First-principles data

We ran r2SCAN on magnesium-site sodium complexed with magnesium-site boron in MgO in Fm-3m, no. 225 (most stable geometry for each charge state) (remark: not checked against measurements) and found that its relaxation volume (charge 0) is 6.1 Å³, its slope of the formation energy with tensile biaxial strain in the (001) plane (charge 0, minimum over orientations) is -95 meV/%, its slope of the formation energy with tensile biaxial strain in the (001) plane (charge 0, maximum over orientations) is -76 meV/%, its slope of the formation energy with tensile strain under uniaxial stress along [110] (charge 0, minimum over orientations) is -74 meV/% and its slope of the formation energy with tensile strain under uniaxial stress along [110] (charge 0, maximum over orientations) is 2 meV/%.
We ran r2SCAN on carbon-site sulfur complexed with silicon-site boron in 4H-CSi (most stable geometry for each charge state) (remark: not checked against measurements) and found that its relaxation volume (charge +1, Fermi level at the valence band top) is 2.6 Å³, its relaxation volume (charge +1, Fermi level at the conduction band bottom) is 2.9 Å³, its slope of the formation energy with tensile biaxial strain in the (001) plane (charge +1, Fermi level at the valence band top) is -111 meV/%, its slope of the formation energy with tensile strain under uniaxial stress along [100] (charge +1, Fermi level at the valence band top, minimum over orientations) is -55 meV/% and its slope of the formation energy with tensile strain under uniaxial stress along [100] (charge +1, Fermi level at the valence band top, maximum over orientations) is -24 meV/%.
When Bi on Ge's site in diamond-cubic Ge in Fd-3m (in its lowest form at each charge) is calculated with r2SCAN, the relaxation volume (charge +1, Fermi level at the valence band top) is 18.0 Å³, the relaxation volume (charge +1, Fermi level at the conduction band bottom) is 25.5 Å³, the slope of the formation energy with tensile biaxial strain in the (001) plane (charge +1, Fermi level at the valence band top) is -105 meV/% and the slope of the formation energy with tensile strain under uniaxial stress along [110] (charge +1, Fermi level at the valence band top) is -52 meV/%.
When ruthenium in an interstitial position in cubic O<sub>3</sub>Y<sub>2</sub> in Ia-3, no. 206 (ground-state configuration along the migration path) is calculated with r2SCAN (remark: not checked against measurements), the relaxation volume (charge +2, Fermi level at the valence band top) is 6.7 Å³ and the relaxation volume (charge +2, Fermi level at the conduction band bottom) is 15.4 Å³.
When antimony at a substitutional site complexed with platinum at a substitutional site in diamond cubic Si (most stable geometry for each charge state) is calculated with HSE06, the relaxation volume (charge +1, Fermi level at the valence band top) is 9.8 Å³, the relaxation volume (charge +1, Fermi level at the conduction band bottom) is 6.9 Å³, the slope of the formation energy with tensile biaxial strain in the (001) plane (charge +1, Fermi level at the valence band top) is -75 meV/%, the slope of the formation energy with tensile strain under uniaxial stress along [110] (charge +1, Fermi level at the valence band top, minimum over orientations) is -96 meV/% and the slope of the formation energy with tensile strain under uniaxial stress along [110] (charge +1, Fermi level at the valence band top, maximum over orientations) is 26 meV/%.
When hydrogen in an interstitial position complexed with silicon-site zirconium in α-quartz O<sub>2</sub>Si in P3<sub>2</sub>21, no. 154 (most stable geometry for each charge state) is calculated with r2SCAN (remark: not checked against measurements), the relaxation volume (charge +1, Fermi level at the valence band top) is 17.7 Å³, the relaxation volume (charge +1, Fermi level at the conduction band bottom) is 32.7 Å³, the slope of the formation energy with tensile biaxial strain in the (001) plane (charge +1, Fermi level at the valence band top) is -69 meV/%, the slope of the formation energy with tensile strain under uniaxial stress along [100] (charge +1, Fermi level at the valence band top, minimum over orientations) is -77 meV/% and the slope of the formation energy with tensile strain under uniaxial stress along [100] (charge +1, Fermi level at the valence band top, maximum over orientations) is 31 meV/%.
When silicon-site phosphorus complexed with silicon-site aluminum in zircon-type O<sub>4</sub>SiZr (most stable geometry for each charge state) is calculated with r2SCAN (remark: the pair may not be bound; not checked against measurements), the relaxation volume (charge -2, Fermi level at the valence band top) is 11.0 Å³, the relaxation volume (charge -2, Fermi level at the conduction band bottom) is 2.2 Å³, the slope of the formation energy with tensile biaxial strain in the (001) plane (charge -2, Fermi level at the valence band top) is -62 meV/%, the slope of the formation energy with tensile strain under uniaxial stress along [100] (charge -2, Fermi level at the valence band top, minimum over orientations) is -41 meV/% and the slope of the formation energy with tensile strain under uniaxial stress along [100] (charge -2, Fermi level at the valence band top, maximum over orientations) is -19 meV/%.
When gallium-site zinc complexed with arsenic-site tellurium in CuAu-I ordered In<sub>0.5</sub>Ga<sub>0.5</sub>As in P-4m2, no. 115 (ordered alloy, lowest-energy configuration for each charge state) is calculated with r2SCAN (remark: not checked against measurements), the relaxation volume (charge 0) is 11.9 Å³, the slope of the formation energy with tensile biaxial strain in the (001) plane (charge 0) is -56 meV/%, the slope of the formation energy with tensile strain under uniaxial stress along [100] of the tetragonal cell (charge 0, minimum over orientations) is -34 meV/% and the slope of the formation energy with tensile strain under uniaxial stress along [100] of the tetragonal cell (charge 0, maximum over orientations) is -21 meV/%.
We ran HSE06 on oxygen-site chlorine complexed with aluminum-site calcium in alpha-Al<sub>2</sub>O<sub>3</sub> (most stable geometry for each charge state) (remark: not checked against measurements) and found that its relaxation volume (charge +1, Fermi level at the valence band top) is 22.9 Å³ and its relaxation volume (charge +1, Fermi level at the conduction band bottom) is 31.1 Å³.
We ran DD-r²SCAN on a nitrogen interstitial complexed with gallium-site germanium in wurtzite GaN in P6<sub>3</sub>mc, no. 186 (most stable geometry for each charge state) (remark: not checked against measurements) and found that its relaxation volume (charge +1, Fermi level at the valence band top) is 11.2 Å³, its relaxation volume (charge +1, Fermi level at the conduction band bottom) is 17.2 Å³, its slope of the formation energy with tensile biaxial strain in the (001) plane (charge +1, Fermi level at the valence band top) is -234 meV/%, its slope of the formation energy with tensile strain under uniaxial stress along [100] (charge +1, Fermi level at the valence band top, minimum over orientations) is -131 meV/% and its slope of the formation energy with tensile strain under uniaxial stress along [100] (charge +1, Fermi level at the valence band top, maximum over orientations) is -19 meV/%.
We ran r2SCAN on Zr on Al's site next to interstitial N in wurtzite AlN in P63mc (in its lowest form at each charge) (remark: not checked against measurements) and found that its relaxation volume (charge -2, Fermi level at the valence band top) is 17.9 Å³, its relaxation volume (charge -2, Fermi level at the conduction band bottom) is 4.4 Å³, its slope of the formation energy with tensile biaxial strain in the (001) plane (charge -2, Fermi level at the valence band top) is -677 meV/%, its slope of the formation energy with tensile strain under uniaxial stress along [100] (charge -2, Fermi level at the valence band top, minimum over orientations) is -268 meV/% and its slope of the formation energy with tensile strain under uniaxial stress along [100] (charge -2, Fermi level at the valence band top, maximum over orientations) is -189 meV/%.
We ran DD-r²SCAN on Ag on Zn's site in wurtzite ZnO in P63mc (in its lowest form at each charge) (remark: not checked against measurements) and found that its relaxation volume (charge -1, Fermi level at the valence band top) is 7.1 Å³, its relaxation volume (charge -1, Fermi level at the conduction band bottom) is 4.6 Å³, its slope of the formation energy with tensile biaxial strain in the (001) plane (charge -1, Fermi level at the valence band top) is -58 meV/% and its slope of the formation energy with tensile strain under uniaxial stress along [100] (charge -1, Fermi level at the valence band top) is -16 meV/%.
When the zinc vacancy in sphalerite SeZn (most stable geometry for each charge state) is calculated with HSEsol (remark: not checked against measurements), the relaxation volume (charge 0) is -1.2 Å³, the slope of the formation energy with tensile biaxial strain in the (001) plane (charge 0, minimum over orientations) is -29 meV/%, the slope of the formation energy with tensile biaxial strain in the (001) plane (charge 0, maximum over orientations) is 71 meV/%, the slope of the formation energy with tensile strain under uniaxial stress along [110] (charge 0, minimum over orientations) is -15 meV/% and the slope of the formation energy with tensile strain under uniaxial stress along [110] (charge 0, maximum over orientations) is 62 meV/%.
When silicon-site magnesium complexed with silicon-site carbon in beta-N<sub>4</sub>Si<sub>3</sub> (most stable geometry for each charge state) is calculated with DD-r²SCAN (remark: not checked against measurements), the relaxation volume (charge 0) is 1.9 Å³, the slope of the formation energy with tensile biaxial strain in the (001) plane (charge 0) is -237 meV/%, the slope of the formation energy with tensile strain under uniaxial stress along [100] (charge 0, minimum over orientations) is -201 meV/% and the slope of the formation energy with tensile strain under uniaxial stress along [100] (charge 0, maximum over orientations) is 75 meV/%.
We ran DD-r²SCAN on Cl on O's site next to Mg on Cu's site in Cu2O in Pn-3m (in its lowest form at each charge) (remark: not checked against measurements) and found that its relaxation volume (charge -1, Fermi level at the valence band top) is -6.9 Å³ and its relaxation volume (charge -1, Fermi level at the conduction band bottom) is -10.3 Å³.
When the boron vacancy complexed with boron-site beryllium in BN in F-43m, no. 216 (most stable geometry for each charge state) is calculated with HSE06 (remark: the spin is unsure; not checked against measurements), the relaxation volume (charge 0) is 4.8 Å³, the slope of the formation energy with tensile biaxial strain in the (001) plane (charge 0, minimum over orientations) is -206 meV/%, the slope of the formation energy with tensile biaxial strain in the (001) plane (charge 0, maximum over orientations) is -158 meV/%, the slope of the formation energy with tensile strain under uniaxial stress along [110] (charge 0, minimum over orientations) is -119 meV/% and the slope of the formation energy with tensile strain under uniaxial stress along [110] (charge 0, maximum over orientations) is -40 meV/%.
When hafnium-site yttrium complexed with oxygen-site sulfur in monoclinic HfO<sub>2</sub> in P2<sub>1</sub>/c, no. 14 (most stable geometry for each charge state) is calculated with r2SCAN (remark: not checked against measurements), the relaxation volume (charge +1, Fermi level at the valence band top) is 17.8 Å³, the relaxation volume (charge +1, Fermi level at the conduction band bottom) is 18.7 Å³, the slope of the formation energy with tensile biaxial strain in the (001) plane (charge +1, Fermi level at the valence band top) is -299 meV/% and the slope of the formation energy with tensile strain under uniaxial stress along [100] (charge +1, Fermi level at the valence band top) is -174 meV/%.
When hafnium-site titanium complexed with a silicon-on-hafnium antisite defect in hafnon (HfO<sub>4</sub>Si) (most stable geometry for each charge state) is calculated with r2SCAN (remark: not checked against measurements), the relaxation volume (charge +1, Fermi level at the valence band top) is -16.7 Å³ and the relaxation volume (charge +1, Fermi level at the conduction band bottom) is -12.7 Å³.
We ran HSE06 on tin-site osmium in rutile O<sub>2</sub>Sn in P4<sub>2</sub>/mnm, no. 136 (most stable geometry for each charge state) (remark: not checked against measurements) and found that its relaxation volume (charge +2, Fermi level at the valence band top) is -5.1 Å³, its relaxation volume (charge +2, Fermi level at the conduction band bottom) is 12.5 Å³, its slope of the formation energy with tensile biaxial strain in the (001) plane (charge +2, Fermi level at the valence band top) is 144 meV/% and its slope of the formation energy with tensile strain under uniaxial stress along [100] (charge +2, Fermi level at the valence band top) is 30 meV/%.
When Si on As's site next to a vacancy of Ga in zinc-blende GaAs in F-43m (in its lowest form at each charge) is calculated with r2SCAN, the relaxation volume (charge -2, Fermi level at the valence band top) is -14.5 Å³, the relaxation volume (charge -2, Fermi level at the conduction band bottom) is -49.9 Å³, the slope of the formation energy with tensile biaxial strain in the (001) plane (charge -2, Fermi level at the valence band top) is 75 meV/%, the slope of the formation energy with tensile strain under uniaxial stress along [110] (charge -2, Fermi level at the valence band top, minimum over orientations) is -2 meV/% and the slope of the formation energy with tensile strain under uniaxial stress along [110] (charge -2, Fermi level at the valence band top, maximum over orientations) is 76 meV/%.
We ran RPBE on bromine in an interstitial position in Ni in Fm-3m, no. 225 (FM order, additional low-lying site, 7 Ni around Br, nearest perfect-crystal Ni site 1.52 Å away) (remark: rough, from a coarse k-mesh) and found that its relaxation volume is 28.1 Å³.
When gallium-site magnesium complexed with gallium-site germanium in β-Ga<sub>2</sub>O<sub>3</sub> (most stable geometry for each charge state) is calculated with HSEsol (remark: not checked against measurements), the relaxation volume (charge +1, Fermi level at the valence band top) is 3.5 Å³ and the relaxation volume (charge +1, Fermi level at the conduction band bottom) is 10.6 Å³.
When silicon at a substitutional site complexed with magnesium at a substitutional site in cubic diamond (C) (most stable geometry for each charge state) is calculated with r2SCAN, the relaxation volume (charge -1, Fermi level at the valence band top) is 17.0 Å³, the relaxation volume (charge -1, Fermi level at the conduction band bottom) is 16.2 Å³, the slope of the formation energy with tensile biaxial strain in the (001) plane (charge -1, Fermi level at the valence band top, minimum over orientations) is -882 meV/%, the slope of the formation energy with tensile biaxial strain in the (001) plane (charge -1, Fermi level at the valence band top, maximum over orientations) is -793 meV/%, the slope of the formation energy with tensile strain under uniaxial stress along [110] (charge -1, Fermi level at the valence band top, minimum over orientations) is -499 meV/% and the slope of the formation energy with tensile strain under uniaxial stress along [110] (charge -1, Fermi level at the valence band top, maximum over orientations) is -284 meV/%.
When a vacancy of Te next to interstitial H in ZnTe in F-43m (in its lowest form at each charge) is calculated with HSE06 (remark: not checked against measurements), the relaxation volume (charge +1, Fermi level at the valence band top) is 0.7 Å³, the relaxation volume (charge +1, Fermi level at the conduction band bottom) is 18.2 Å³, the slope of the formation energy with tensile biaxial strain in the (001) plane (charge +1, Fermi level at the valence band top, minimum over orientations) is -27 meV/%, the slope of the formation energy with tensile biaxial strain in the (001) plane (charge +1, Fermi level at the valence band top, maximum over orientations) is 48 meV/%, the slope of the formation energy with tensile strain under uniaxial stress along [110] (charge +1, Fermi level at the valence band top, minimum over orientations) is -20 meV/% and the slope of the formation energy with tensile strain under uniaxial stress along [110] (charge +1, Fermi level at the valence band top, maximum over orientations) is 67 meV/%.
When a gallium-on-antimony antisite defect in zincblende GaSb (most stable geometry for each charge state) is calculated with DD-r²SCAN (remark: not checked against measurements), the relaxation volume (charge -2, Fermi level at the valence band top) is -8.8 Å³, the relaxation volume (charge -2, Fermi level at the conduction band bottom) is -55.3 Å³, the slope of the formation energy with tensile biaxial strain in the (001) plane (charge -2, Fermi level at the valence band top) is 35 meV/% and the slope of the formation energy with tensile strain under uniaxial stress along [110] (charge -2, Fermi level at the valence band top) is 17 meV/%.
We ran DD-r²SCAN on boron-site tin in cubic AsB (most stable geometry for each charge state) (remark: not checked against measurements) and found that its relaxation volume (charge 0) is 23.8 Å³, its slope of the formation energy with tensile biaxial strain in the (001) plane (charge 0) is -332 meV/% and its slope of the formation energy with tensile strain under uniaxial stress along [110] (charge 0) is -163 meV/%.
We ran r2SCAN on aluminum-site vanadium in rhombohedral AlLaO<sub>3</sub> (most stable geometry for each charge state) (remark: rough, as the host's stress is far from linear; not checked against measurements) and found that its relaxation volume (charge +2, Fermi level at the valence band top) is 2.6 Å³, its relaxation volume (charge +2, Fermi level at the conduction band bottom) is 0.7 Å³, its slope of the formation energy with tensile biaxial strain in the (001) plane (charge +2, Fermi level at the valence band top) is -49 meV/% and its slope of the formation energy with tensile strain under uniaxial stress along [100] (charge +2, Fermi level at the valence band top) is -11 meV/%.
We ran r2SCAN on indium in an interstitial position in zincblende GaP in F-43m, no. 216 (ground-state configuration along the migration path) (remark: a rival form or path lies close; not checked against measurements) and found that its relaxation volume (charge +1, Fermi level at the valence band top) is 31.1 Å³ and its relaxation volume (charge +1, Fermi level at the conduction band bottom) is 28.0 Å³.
When palladium in an interstitial position in alpha-quartz GeO<sub>2</sub> in P3<sub>1</sub>21, no. 152 (ground-state configuration along the migration path) is calculated with HSE06 (remark: a rival form or path lies close; not checked against measurements), the relaxation volume (charge +2, Fermi level at the valence band top) is 4.2 Å³ and the relaxation volume (charge +2, Fermi level at the conduction band bottom) is 22.1 Å³.
When zirconium-site molybdenum in monoclinic O<sub>2</sub>Zr in P2<sub>1</sub>/c, no. 14 (most stable geometry for each charge state) is calculated with DD-r²SCAN (remark: not checked against measurements), the relaxation volume (charge +2, Fermi level at the valence band top) is -6.5 Å³, the relaxation volume (charge +2, Fermi level at the conduction band bottom) is -5.9 Å³, the slope of the formation energy with tensile biaxial strain in the (001) plane (charge +2, Fermi level at the valence band top) is 173 meV/% and the slope of the formation energy with tensile strain under uniaxial stress along [100] (charge +2, Fermi level at the valence band top) is 115 meV/%.
When C on O's site next to La on Hf's site in HfZrO4 in Pc (an ordered alloy, in its lowest form at each charge) is calculated with DD-r²SCAN (remark: not checked against measurements), the relaxation volume (charge -1, Fermi level at the valence band top) is 17.1 Å³, the relaxation volume (charge -1, Fermi level at the conduction band bottom) is 15.0 Å³, the slope of the formation energy with tensile biaxial strain in the (001) plane (charge -1, Fermi level at the valence band top) is -218 meV/% and the slope of the formation energy with tensile strain under uniaxial stress along [100] (charge -1, Fermi level at the valence band top) is -91 meV/%.
We ran PBEsol on Mo on Pt's site next to a vacancy of Pt in Pt in Fm-3m (in the lowest form on its migration path) (remark: this method missed its lab check) and found that its relaxation volume is -7.0 Å³.